{"compound": "fluorinated (-111) facet of m-HfO2 (θ_F = 18.3 nm⁻²)", "system": "surface Hf atom (bonded to 3 O and 4 F, and to O of the adsorbate; 2.1 Å below the adsorbate-free surface's top heavy atom) beside intact adsorbed acetone, coverage 0.76 per nm²", "method": "r2SCAN+rVV10", "remark": "the surface is metastable, as it has a lower form; a bond of the surface opens", "shortest Hf–O bond [Å]": 1.96, "maximum Hf–O bond length [Å]": 2.28, "shortest Hf–F bond [Å]": 2.05, "maximum Hf–F bond length [Å]": 2.44, "bond length between surface Hf and adsorbate O [Å]": 2.17}